Computed values

Compound, Case, Method, Remark, Difference in gas-referenced transition-state energy between the covered and clean surfaces (covered − clean) [eV]
the reaction IrCp(CO)2* → Ir(CO)2* + (Cp)* on Ir(211) precovered with 7.7 CO per nm², 1.82 nm² cell, r²SCAN+rVV10//rev-vdW-DF2, the same calculation in rev-vdW-DF2 missed its lab check on clean surfaces' barriers; the saddle has no imaginary mode on a rigid slab; the clean surface's value is doubtful, 1.99
the reaction SiHCl3* → SiHCl2* + Cl* on Ru/Si-terminated CsCl-type RuSi(110) precovered with 2.1 tmm per nm², "0.97 nm² cell, tmm: trimethylenemethane", rev-vdW-DF2, this method missed its lab check on clean surfaces' barriers; the clean surface's value is doubtful, -0.09
reaction Ru(dmbd)(CO)3* → Ru(CH3C(CH2)C(CH2)CH2)(CO)3* + H* on Al-terminated RuAl(100) precovered with 22.3 Ru per nm², "1.61 nm² cell, dmbd: 2,3-dimethylbutadiene", optB88-vdW//rev-vdW-DF2, the same calculation in rev-vdW-DF2 missed its lab check on clean surfaces' barriers; the search may have missed a lower arrangement of the layer; it binds differently on the clean surface, -4.27
Langmuir–Hinshelwood step RhH(CO)4* + O* → RhH(CO)3* + CO2* on the (111) surface of Rh precovered with 10.2 O per nm², A = 1.57 nm², RPBE//rev-vdW-DF2, "the barrier may be too high, as the path starts above the reactants' lowest state; the clean surface's cell may differ in width; the clean surface's value is doubtful", 3.69
reaction Si2H6* → 2 SiH3* on Si-terminated tetragonal MoSi2(112) precovered with 3.6 (Cp) per nm², A = 1.65 nm², RPBE//rev-vdW-DF2, "the barrier may be too high, as the path starts above the reactants' lowest state; the layer rearranges into a higher form than its reference, and a lower one may exist; the search may have missed a lower arrangement of the layer; the clean surface's cell may differ in width", 1.83
formation of SiH2Cl* and Cl* from SiH2Cl2* on the Co/Si-terminated CoSi(100) slab at an initial coverage of 13.7 Si* per nm², A = 1.17 nm², optB88-vdW//rev-vdW-DF2, the same calculation in rev-vdW-DF2 missed its lab check on clean surfaces' barriers; it binds differently on the clean surface, 1.37
H loss from Si2H6* to give SiH3SiH2* and H* on the Si-terminated (10-12) facet of NbSi2 already carrying 6.5 Br adatoms per nm², A = 1.53 nm², optB88-vdW//rev-vdW-DF2, the same calculation in rev-vdW-DF2 missed its lab check on clean surfaces' barriers; the saddle has no imaginary mode on a rigid slab; the surface itself rearranges; DFT didn't follow the whole path; it binds differently on the clean surface, 1.17
surface reaction CH3CH2OH_ads → CH3CHOH_ads + H_ads on Mo(110) with 1.7 × 10¹⁴ cm⁻² of preadsorbed C6H6, A = 1.75 nm², optB88-vdW//rev-vdW-DF2, the same calculation in rev-vdW-DF2 missed its lab check on clean surfaces' barriers; the clean surface's cell may differ in width, 0.11
the reaction Co(acac)3* → Co(acac)2* + acac* on Si-terminated CoSi2(111) precovered with 16.1 Si per nm², "1.49 nm² cell, acac: acetylacetonate", r²SCAN+rVV10//rev-vdW-DF2, "the same calculation in rev-vdW-DF2 missed its lab check on clean surfaces' barriers; the barrier may be far too high, as the path may not begin at the reactant's lowest pose; DFT didn't follow the whole path; it binds differently on the clean surface; the clean surface's value is doubtful", 0.22
reaction N2H4* → 2 NH2* on Ru(0001) precovered with 1.9 chd per nm², "1.59 nm² cell, chd: 1,3-cyclohexadiene", optB88-vdW//rev-vdW-DF2, the same calculation in rev-vdW-DF2 missed its lab check on clean surfaces' barriers; the clean surface's cell may differ in width, 0.34
the reaction Pt(CO)* → Pt* + CO* on Si-terminated PtSi(011) (axes b < a < c) precovered with 15.8 Si per nm², 1.58 nm² cell, rev-vdW-DF2, this method missed its lab check on clean surfaces' barriers; the search may have missed a lower arrangement of the layer, -0.95
the reaction SiH3N(CH3)2* → SiH2N(CH3)2* + H* on Si-terminated C54-TiSi2(111) precovered with 10.3 Cl per nm², 1.36 nm² cell, RPBE//rev-vdW-DF2, "the layer has a lower arrangement that the search missed; the surface itself rearranges; counts from the reactant's rearranged layer; the top may be too high, as its layer is in a higher form than the reactant's; may include a further rebuilding of the surface; it binds differently on the clean surface", 2.70
reaction Si3H8* + Cl* → SiH3SiH2SiH2* + HCl* on Si-terminated IrSi(011) (axes b < a < c) precovered with 7.6 Cl per nm², A = 1.57 nm², RPBE//rev-vdW-DF2, "the layer rearranges into a higher form than its reference, and a lower one may exist; it binds differently on the clean surface; the clean surface's value is doubtful", 3.42
"loss of H from SiH4* giving SiH3* + H* on Si-terminated MnP-type RhSi(011), axes b < a < c, pre-dosed with 15.2 Si per nm²", A = 1.58 nm², RPBE//rev-vdW-DF2, it binds differently on the clean surface, 0.77
reaction Ni(CH2CHCH2)(Cp)* → Ni(CH2CCH2)(Cp)* + H* on Ni-terminated δ-Ni2Si(100) (axes b < a < c) precovered with 1.9 CH2CHCH2 per nm², A = 1.05 nm², RPBE//rev-vdW-DF2, "the layer rearranges into a higher form than its reference, and a lower one may exist; close to its periodic image, so may depend on the cell's size; DFT didn't follow the whole path; it binds differently on the clean surface", 1.54
the reaction Ni(CH2CHCH2)(Cp)* → Ni(cyclo[CCHCHCHCH])(CH2CHCH2)* + H* on Ni/Si-terminated NiSi(111) precovered with 2.6 N(CH3)2 per nm², 1.16 nm² cell, r²SCAN+rVV10//rev-vdW-DF2, "the same calculation in rev-vdW-DF2 missed its lab check on clean surfaces' barriers; the barrier may be too high, as the path starts above the reactants' lowest state; the layer rearranges into a higher form than its reference, and a lower one may exist; it binds differently on the clean surface", 0.57
reaction Ni(CH2CHCH2)(Cp)* → Ni(CH2CHCH2)* + (Cp)* on Al/Ni-terminated NiAl(110) precovered with 12.8 Al per nm², A = 0.94 nm², rev-vdW-DF2, "this method missed its lab check on clean surfaces' barriers; the barrier may be far too high, as the path may not begin at the reactant's lowest pose; the saddle has no imaginary mode on a rigid slab; DFT didn't follow the whole path; it binds differently on the clean surface; the clean surface's value is doubtful", -1.54
elementary step Si3H8* → SiH3SiH2SiH2* + H* on the Si termination of tetragonal WSi2(112) at 8.0 nm⁻² Cl precoverage, A = 1.24 nm², RPBE//rev-vdW-DF2, "the layer has a lower arrangement that the search missed; the surface itself rearranges; counts from the reactant's rearranged layer; the top may be too high, as its layer is in a higher form than the reactant's; may include a further rebuilding of the surface; it binds differently on the clean surface", 1.16
reaction Ti(N(CH3)2)2Cl2* → Ti(N(CH3)2)2Cl* + Cl* on Al-terminated γ-TiAl(110) precovered with 5.8 C2H5 per nm², A = 1.37 nm², rev-vdW-DF2, "this method missed its lab check on clean surfaces' barriers; the barrier may be too high, as the path starts above the reactants' lowest state; the surface itself rearranges; the program warned about an electronic state; the layer rearranges into a higher form than its reference, and a lower one may exist; may include a further rebuilding of the surface; it binds differently on the clean surface", 2.39
reaction NiCp(NO)* → Ni(Cp)* + NO* on Si-terminated NiSi2(111) precovered with 7.8 Cl per nm², A = 1.15 nm², r²SCAN+rVV10//rev-vdW-DF2, "the same calculation in rev-vdW-DF2 missed its lab check on clean surfaces' barriers; the surface itself rearranges; the layer rearranges into a higher form than its reference, and a lower one may exist; only an estimate, as no saddle converged; it binds differently on the clean surface", 1.81
reaction Cu(acac)2* → Cu(acac)* + acac* on Al-terminated θ-CuAl2(001) precovered with 1.1 acac per nm², "1.83 nm² cell, acac: acetylacetonate", r²SCAN+rVV10//rev-vdW-DF2, the same calculation in rev-vdW-DF2 missed its lab check on clean surfaces' barriers; the saddle has no imaginary mode on a rigid slab; the clean surface's value is doubtful; it binds differently on the clean surface, -0.48
reaction Sc(Me-amd)3* → Sc(CH3NC(CH3)NCH2)(Me-amd)2* + H* on Al/Sc-terminated Al3Sc(111) precovered with 2.0 Me-amd per nm², "2.03 nm² cell, Me-amd: N,N'-dimethylacetamidinate", rev-vdW-DF2, "this method missed its lab check on clean surfaces' barriers; the layer rearranges into a higher form than its reference, and a lower one may exist; it binds differently on the clean surface", 1.91
the reaction TiBr4* → TiBr3* + Br* on Al-terminated Al3Ti(110) precovered with 17.1 H per nm², 1.4 nm² cell, optB88-vdW//rev-vdW-DF2, "the same calculation in rev-vdW-DF2 missed its lab check on clean surfaces' barriers; the layer rearranges into a higher form than its reference, and a lower one may exist; the search may have missed a lower arrangement of the layer; it binds differently on the clean surface; the clean surface's value is doubtful", 1.18
formation of Al(CH3)2* and H* from AlH(CH3)2* on the Al/Rh-terminated RhAl(110) slab at an initial coverage of 15.8 Rh* per nm², A = 1.01 nm², r²SCAN+rVV10//rev-vdW-DF2, the same calculation in rev-vdW-DF2 missed its lab check on clean surfaces' barriers; the clean surface was searched harder than the layer; the clean surface's value is doubtful; the top lies below the separated reactants or products, -0.87